Simulation summary

At the transition-state theory on optB88-vdW//r2SCAN+rVV10 (no better than guessing on published processes) level, the initial uptake of TiI4 with no inhibitor on bare Cu(111) surface relative to amorphous SiO2 with 4.1 OH nm⁻² (precursor at 10 Pa) (remark: r2SCAN+rVV10 missed its lab check on sticking probabilities; first steps on ideal surfaces, not a film's selectivity; one patch of a glass that a learned potential made; the limits are for a further step that takes 1 s or no time; the slab has a lower form; this approach missed its lab check on selectivity; uptake on Cu(111) may be too high; uptake on SiO2 may be too low) shows a lower limit of log10 of the uptake-rate ratio Cu(111)/SiO2 at 550 °C of -0.6 and a log10(uptake rate on Cu(111) / uptake rate on SiO2) at 550 °C, upper limit of 2.7.